Relaxed structures from a DFT study of interstitial O near the interface of amorphous Al2O3 on amorphous InGa3Zn2O8

They can include metastable forms and reference structures, such as a clean host or a free molecule. Learned potentials proposed many of the starting structures, and made any amorphous part.

A periodic cell (Al104Ga60In20O317Zn40, charge -1, net moment 1 μB), relaxed in HSE06:
541
Lattice="11 11 0 -11 11 0 0 0 25.3497" pbc="T T T"
Ga -2.624 3.922 0.227
O -3.134 9.358 0.237
O 7.861 9.354 0.231
Ga -2.631 14.941 0.212
O 0.286 9.901 0.286
O 0.276 20.901 0.268
In 2.537 3.89 0.375
In 2.53 14.9 0.406
O 5.614 7.181 0.711
Zn -3.462 11.305 0.693
Zn 7.521 11.297 0.691
Zn -7.406 11.686 0.662
Zn 3.607 11.691 0.689
O -5.362 7.193 0.76
Ga -1.414 9.083 0.928
Ga -5.456 16.229 0.941
Ga 5.543 16.238 0.944
Ga -1.418 20.084 0.924
Ga 3.445 7.321 0.982
Ga 3.426 18.334 0.982
O 3.687 5.453 1.113
O -2.058 16.492 1.149
O 3.685 16.47 1.125
O -2.051 5.477 1.154
In -0.024 6.186 1.241
O 1.518 7.711 1.186
O -5.214 14.182 1.185
O 5.792 14.181 1.205
In -0.029 17.194 1.236
O 1.504 18.72 1.176
O -2.006 2.846 1.602
Zn -0.056 2.881 1.648
O -2.024 13.863 1.591
O 0.346 0.991 1.726
O -7.723 10.134 1.742
O 0.341 12.004 1.74
O -8.031 13.31 1.663
O 2.973 13.316 1.682
Zn -0.076 13.888 1.658
O 3.287 10.131 1.756
Zn -9.566 9.706 1.88
Zn 1.447 9.688 1.891
O -2.018 10.541 2.144
O 8.979 10.541 2.141
O 6.277 11.35 2.194
O -4.717 11.354 2.186
O -1.128 7.795 2.328
O 0.728 15.491 2.349
O -1.125 18.802 2.331
O 0.728 4.485 2.351
Ga -4.954 13.099 2.605
Ga 6.046 13.095 2.62
O -7.08 7.827 2.743
O 3.931 7.813 2.747
O -5.014 5.503 2.785
Zn -2.698 6.408 2.773
O -5.013 16.507 2.78
Zn -2.694 17.419 2.772
O -3.749 7.996 3.127
O 7.244 8.001 3.101
Ga -0.711 11.387 3.133
Ga 10.288 11.393 3.123
Zn -2.307 3.664 3.279
Ga -5.393 7.288 3.281
Ga 5.611 7.284 3.308
Zn -2.326 14.682 3.268
Ga -8.177 13.03 3.447
Ga -7.157 9.889 3.452
Ga 3.852 9.892 3.465
In -3.716 10.007 3.467
In 7.287 10.007 3.469
Ga 2.822 13.027 3.462
O 0.376 9.843 3.59
O 0.374 20.85 3.589
O -6.348 13.546 3.849
O 0.949 6.737 3.894
O -3.718 13.449 3.928
O 7.283 13.44 3.94
O 4.653 13.539 3.862
Zn -6.231 15.579 3.903
Zn 4.77 15.576 3.905
O 0.953 17.744 3.897
Ga -0.292 8.085 3.958
Ga -0.285 19.093 3.964
Ga 1.258 4.827 4.079
O -8.137 11.371 4.133
O 2.866 11.368 4.148
Ga 1.255 15.834 4.08
O -0.996 1.829 4.288
O -2.312 5.23 4.307
Zn 2.803 7.142 4.289
O -0.997 12.833 4.285
O -2.314 16.241 4.306
Zn 2.812 18.143 4.294
O -5.588 9.768 4.382
O 5.421 9.76 4.391
O 1.761 2.965 4.571
O 1.752 13.965 4.576
O 3.1 5.217 4.663
O 3.098 16.212 4.662
O -2.386 10.673 4.949
O -8.052 8.931 5.006
O 2.958 8.923 5.009
O 8.609 10.669 4.957
O -5.89 7.22 5.118
O 5.136 7.215 5.137
Zn 1.597 10.341 5.118
Zn -9.403 10.355 5.119
Ga -2.702 12.518 5.204
Ga 8.301 12.512 5.214
O -0.982 8.019 5.624
Ga -5.535 13.455 5.559
Ga 5.471 13.453 5.569
O -5.102 15.258 5.618
O 5.894 15.258 5.619
O -0.965 19.031 5.638
O 0.516 4.701 5.818
O 0.518 15.707 5.821
Zn -0.311 2.915 5.873
Zn -0.309 13.917 5.862
Ga 4.614 8.844 5.959
Ga -6.394 8.853 5.95
O -4.37 12.156 6.099
O 6.638 12.163 6.129
In -3.207 4.975 6.204
In -3.202 15.976 6.208
Zn 4.797 5.861 6.409
Zn 4.791 16.873 6.4
O -2.253 2.852 6.496
In 2.427 3.867 6.52
O -2.256 13.853 6.495
In 2.431 14.861 6.514
Zn -0.264 6.341 6.585
Zn -0.253 17.344 6.6
In -1.899 9.569 6.698
In 9.107 9.572 6.708
O 0.58 10.291 6.699
O -6.966 13.447 6.735
O 4.037 13.441 6.74
O 0.592 21.307 6.708
O -6.476 10.444 6.976
O 4.533 10.435 6.98
O -3.924 9.177 7.221
O 7.087 9.174 7.231
Ga -4.707 10.821 7.367
Ga 6.298 10.815 7.384
O 0.952 13.481 7.443
O 0.948 2.488 7.457
O -1.821 5.711 7.461
O 1.328 7.061 7.467
O -1.822 16.727 7.461
O 1.32 18.075 7.501
O -4.709 6.015 7.639
O -4.699 17.014 7.648
O 3.619 5.09 7.729
O 3.618 16.088 7.723
O -6.789 8.049 7.759
O 4.217 8.041 7.764
Ga 0.851 8.749 7.781
Zn -9.52 11.616 7.795
Zn 1.468 11.604 7.779
Ga 0.862 19.77 7.798
O -2.14 11.254 8.082
O 8.852 11.264 8.084
O -0.9 8.802 8.432
Ga -6.569 12.929 8.447
Ga 4.427 12.915 8.45
In -2.964 13.217 8.482
In 8.024 13.212 8.478
O -0.884 19.883 8.483
Zn 2.873 6.702 8.692
Ga -7.144 9.786 8.651
Ga 3.85 9.776 8.65
O -4.886 12.173 8.679
O 6.109 12.16 8.706
Zn 2.872 17.697 8.716
In -4.845 7.821 8.765
In 6.172 7.824 8.774
O -8.957 9.523 8.939
O 2.032 9.504 8.922
O -7.855 11.74 8.889
O 3.136 11.722 8.872
Ga -5.553 15.835 8.942
Ga 5.418 15.829 8.925
O -3.904 3.987 9.037
O -3.878 14.997 9.051
Ga 0.358 2.759 9.231
Zn -2.239 5.125 9.231
Ga 0.37 13.755 9.214
Zn -2.225 16.159 9.244
O -1.373 3.211 9.525
O -1.35 14.237 9.517
O -5.529 9.703 9.614
O 5.465 9.695 9.617
O -6.521 14.309 9.649
O 0.26 0.884 9.698
O 0.256 11.879 9.68
O 4.465 14.293 9.651
O 1.601 3.977 9.837
Ga 9.598 10.944 9.784
Ga -1.421 10.974 9.8
O -6.184 6.29 9.942
O -3.239 7.269 9.938
Ga -1.531 7.899 9.887
O 1.599 14.96 9.851
O -3.203 18.326 9.946
Ga -1.484 18.929 9.931
O 4.865 6.301 9.959
O -0.935 6.24 10.347
O -0.894 17.26 10.326
Zn 1.93 11.047 10.366
Zn -9.055 11.073 10.394
O -2.795 12.051 10.537
O 2.137 6.922 10.642
Zn 6.268 11.236 10.575
Zn -4.715 11.256 10.554
O 8.208 11.998 10.567
O 2.128 17.911 10.674
Ga 3.073 3.365 10.829
Ga 3.06 14.333 10.836
O -1.243 9.472 10.942
O -1.193 20.494 10.997
In 0.738 5.437 11.179
In 0.729 16.414 11.224
O -8.029 9.81 11.381
O 2.974 9.802 11.357
O 2.427 12.732 11.517
O -8.578 12.785 11.53
In -1.851 13.675 11.638
In -1.869 2.578 11.671
Zn -3.202 6.277 11.722
Zn -3.203 17.386 11.738
Ga 4.411 6.395 11.756
Ga 4.376 17.344 11.75
Ga 2.188 8.289 11.922
Ga 2.187 19.289 11.939
O -0.042 3.563 11.986
O 3.541 4.688 12.038
O -5.704 12.079 12.009
O -2.814 4.426 12.142
O 5.296 11.993 12.084
O -0.026 14.595 12.065
O -2.809 15.545 12.096
O 3.527 15.643 12.052
O -4.966 6.845 12.388
O 6.041 6.994 12.383
Zn -7.277 11.128 12.578
Zn 3.651 11.132 12.584
O -0.722 12.12 12.744
O -0.693 1.114 12.847
Ga 1.093 1.571 12.842
Ga -1.182 9.061 12.788
Ga 1.063 12.527 12.807
O -2.554 7.824 12.898
O -2.529 18.901 12.948
Ga -1.152 20.127 12.859
O 3.472 7.463 13.005
O 0.602 8.315 12.968
O 3.48 18.454 12.996
O 0.614 19.342 13.027
O 0.608 5.663 13.294
Ga -4.846 12.965 13.334
O 0.634 16.671 13.325
Ga 6.173 12.822 13.432
Ga -4.314 8.186 13.517
O 1.93 11.042 13.545
O -9.008 11.103 13.537
O -3.005 13.201 13.461
Ga 6.721 8.279 13.561
O 8.02 13.096 13.631
Al 0.048 4.07 13.703
O -4.619 9.969 13.67
O 5.97 14.634 13.658
O -5.023 14.759 13.66
Al -3.205 4.059 13.829
Zn 4.091 4.196 13.786
O 6.559 10.073 13.818
Zn 4.098 15.102 13.786
Al -3.168 15.153 13.783
Al 0.138 15.072 13.852
O 1.371 13.801 14.03
O 1.288 2.882 14.082
Al 0.688 7.082 14.294
O -1.349 10.067 14.293
Al 0.683 18.076 14.32
O 9.709 10.048 14.445
Ga -1.597 11.991 14.466
O -1.466 4.041 14.597
Ga 9.442 11.962 14.602
O -1.488 15.01 14.578
O -3.532 5.563 14.782
Al -7.265 7.486 14.832
O -3.488 16.655 14.767
Al 3.743 7.504 14.852
O -5.628 12.376 14.967
O 4.173 16.675 15.027
O 4.224 5.72 15.069
O -5.287 7.573 15.068
O 5.765 7.634 15.09
O -7.638 9.303 15.085
O 3.336 9.298 15.116
O 5.512 12.36 15.147
Al -8.982 10.492 15.163
Al 1.949 10.457 15.196
Al -4.665 10.847 15.167
O 2.088 6.785 15.27
O -0.701 7.346 15.289
O 2.084 17.815 15.297
Al 6.483 10.856 15.364
O -0.693 18.296 15.37
O 3.299 3.457 15.511
O 3.297 14.411 15.533
Al -5.144 5.76 15.626
O -3.133 11.612 15.587
Al -5.086 16.788 15.634
Al -2.218 6.473 15.666
Al -1.203 9.138 15.849
O -0.46 12.895 15.806
Al 1.485 13.501 15.818
Al -2.266 17.515 15.795
O -0.445 1.925 15.895
Al 1.463 2.536 15.858
Al 2.556 5.143 15.909
O -2.82 8.138 15.916
O 8.081 11.385 15.939
O 0.829 15.289 15.859
Al 2.527 16.122 15.86
Al -1.054 20.019 15.957
O 0.685 20.676 16.043
O 0.863 4.296 16.128
O 8.26 8.26 16.104
O 0.613 9.652 16.08
O 2.293 11.945 16.069
O -8.696 11.981 16.052
Al -6.19 13.697 16.121
Al 4.793 13.683 16.202
Al -1.128 3.594 16.405
O -5.255 9.809 16.445
Al -1.155 14.526 16.369
O 5.726 9.822 16.541
O -5.096 15.091 16.456
O 5.84 15.1 16.484
Al -4.412 8.201 16.684
Al 6.575 8.232 16.749
Al -6.912 9.361 16.716
Al 4.057 9.377 16.75
O -1.961 5.203 16.914
O -2.011 10.371 16.929
O -1.988 16.139 16.923
O -2.838 2.89 16.957
O -6.915 7.653 17.004
O 4.114 7.664 17.021
O -2.774 13.765 16.996
O -4.303 6.343 17.17
O -4.252 17.406 17.152
Al -3.628 4.44 17.349
Al -2.799 12.002 17.393
Al -3.59 15.275 17.381
Al 8.052 12.237 17.497
O 2.705 5.319 17.645
O -8.054 10.211 17.628
O -6.574 12.928 17.617
O 2.636 16.308 17.603
O 2.899 10.191 17.672
O 4.363 12.928 17.694
O 1.634 2.547 17.817
Al 1.124 9.613 17.836
O 1.621 13.585 17.782
Al 1.193 20.64 17.769
Al -8.217 12.043 17.912
Al 2.72 12.016 17.949
Al 2.924 17.98 18.14
O -0.737 20.134 18.107
O -0.611 3.477 18.229
Al 2.962 6.991 18.172
O 1.504 7.937 18.249
O -0.56 14.509 18.197
O 1.476 18.978 18.233
Al 1.25 4.364 18.258
O -4.327 11.575 18.279
O 6.622 11.632 18.339
Al 1.269 15.346 18.347
O -4.103 8.518 18.404
O 6.904 8.545 18.476
O -0.593 9.137 18.453
O 9.454 11.838 18.5
Al 0.022 1.822 18.566
O 0.199 5.745 18.626
O -10.022 11.209 18.606
O 0.986 11.262 18.63
Al 0.009 12.853 18.634
O 0.213 16.755 18.6
O -1.559 11.979 18.735
Al -3.671 6.839 18.899
Al -1.444 16.071 18.937
Al -3.672 17.832 18.899
Al -0.168 18.456 18.949
Al -1.451 5.074 18.979
Al -0.153 7.452 19.028
O -1.923 17.871 19.041
O -3.408 4.777 19.079
O -1.932 6.864 19.096
O -3.408 15.78 19.068
Al -5.705 12.54 19.151
Al 5.209 12.549 19.236
Al -4.497 10.057 19.315
Al 9.555 10.268 19.348
Al 6.466 10.079 19.398
Al -1.455 10.333 19.437
O -7.462 11.945 19.632
O -6.145 9.36 19.67
O 4.81 9.373 19.672
O 3.489 11.92 19.705
O 3.581 6.812 19.798
O 3.553 17.814 19.761
O 1.964 4.265 20.051
O 6.07 6.449 20.094
O -4.942 6.454 20.087
O -4.93 13.919 20.098
O 6.027 13.932 20.143
O 1.99 15.272 20.073
O -2.969 9.997 20.234
O 8.062 10.074 20.223
O 0.571 1.893 20.276
O 0.611 12.938 20.315
Al -9.918 11.147 20.486
Al 1.056 11.178 20.533
Al -4.758 15.705 20.508
Al 6.242 15.719 20.516
Al -5.989 7.84 20.646
Al 5.01 7.84 20.641
O 2.142 9.738 20.616
O -8.773 9.761 20.601
O -5.157 11.478 20.595
O 5.846 11.483 20.638
O -1.135 4.703 20.706
O 0.274 7.469 20.747
Al 3.82 10.437 20.697
Al -7.09 10.504 20.654
O -1.134 15.721 20.671
O 0.268 18.524 20.669
Al 3.036 5.491 20.804
Al 3.037 16.526 20.818
O -0.465 21.326 20.78
O -0.52 10.44 20.895
Al 1.417 3.051 21.224
Al 1.438 14.079 21.276
O 4.467 4.592 21.372
Al -4.326 12.836 21.445
O 4.46 15.639 21.412
Al 6.659 12.848 21.478
Al 0.124 16.852 21.519
Al 1.823 19.161 21.527
Al 0.158 5.8 21.564
Al 1.808 8.142 21.561
O 6.342 8.599 21.623
O -4.681 8.54 21.701
O 1.927 6.244 21.945
O -7.32 8.168 21.888
O 3.681 8.244 21.886
Al -3.308 9.53 21.903
Al 7.702 9.583 21.889
O 1.878 17.269 21.911
O -3.734 4.892 22.04
O -2.658 13.347 21.984
O 8.333 13.355 21.978
O -3.727 15.877 22.025
Al -2.039 15.217 22.14
Al -2.055 4.217 22.156
O -8.216 13.433 22.231
O -9.897 11.386 22.284
O 1.127 11.406 22.333
O 2.793 13.479 22.29
O 0.542 3.993 22.398
O 0.508 15.017 22.4
O -6.974 10.931 22.47
O 4.012 10.944 22.489
Al -0.283 10.19 22.648
Al -6.77 14.373 22.631
Al -0.283 21.177 22.593
O -1.815 9.042 22.748
Al 4.24 14.42 22.675
O -1.813 20.067 22.722
O -1.104 6.006 22.815
O -5.279 13.445 22.823
O -1.13 17.056 22.758
O -3.794 11.07 22.859
O 7.209 11.096 22.87
O 5.72 13.471 22.856
Al -8.418 11.812 23.028
O 0.903 19.825 23.035
O 0.905 8.827 23.065
Al 2.596 11.848 23.071
O 5.089 6.414 23.414
Al -4.347 16.775 23.427
Al -4.345 5.776 23.454
O -5.917 6.394 23.51
Al -6.694 7.923 23.485
Al 4.295 7.932 23.478
Al -5.521 10.801 23.517
Al 5.477 10.812 23.515
Al -2.486 12.332 23.453
Al 8.527 12.367 23.464
Al -1.673 18.485 23.544
Al -1.659 7.462 23.561
O -1.672 3.748 23.942
O -0.975 11.48 23.907
O 10.032 11.486 23.871
O -1.672 14.806 23.941
O -3.341 18.113 24.031
Al 0.09 3.982 24.06
O -3.331 7.103 24.057
Al 0.091 14.99 24.068
O -5.547 9.155 24.181
O 5.461 9.156 24.152
O -6.882 14.479 24.392
O 4.125 14.497 24.435
O 2.97 8.025 24.642
O 2.965 19.032 24.637
O -8.839 11.559 24.685
O 2.17 11.58 24.724
Al -5.226 13.59 24.748
O -4.293 4.582 24.836
Al 1.136 8.389 24.795
Al 5.777 13.596 24.773
O -4.305 15.591 24.818
Al 1.13 19.394 24.775
O -5.822 11.866 24.891
O 5.183 11.866 24.902
O -3.414 12.907 24.856
O 7.588 12.909 24.874
O 0.972 5.153 25.018
O -0.651 7.705 25.006
O 0.976 16.164 25.019
O -0.662 18.71 24.989
O 0.575 2.603 25.06
Al -4.345 8.188 25.069
Al 6.65 8.189 25.053
O 0.566 13.612 25.07
Al 0.447 0.759 25.204
Al 0.451 11.766 25.228
